In2Al2AsSb3 (Pmm2), +1.6% biaxial strain in the (100) plane; PET-OMAD-S (machine-learned potential) (remark: without LO-TO splitting); highest-frequency Γ mode without LO–TO splitting 317 1/cm
MgCdZn$_2$O$_4$ (P3m1, #156), -2.25% biaxial strain parallel to (0001); DFT (PBEsol); elastic strain energy 7.457 meV atom⁻¹; average in-plane stress (σ$_{xx}$ + σ$_{yy}$)/2 (tensile > 0) -4.071 GPa
Au2PdPbO4 (I-4m2); DFT (PBEsol); density 11.55 g/cm3; average distance from each atom to its closest neighbor 2.167 angstrom; a-axis length 4.449 angstrom; cell length c 11.21 angstrom; average distance from the Au site to its 4 nearest neighbors 2.301 angstrom
ordered Hf$_{1.5}$Ti$_{1.5}$C$_2$ (P3m1, #156), at 12 GPa; DFT-LDA; average DOS within approximately ±0.2 eV of the Fermi level 0.417 states/eV per atom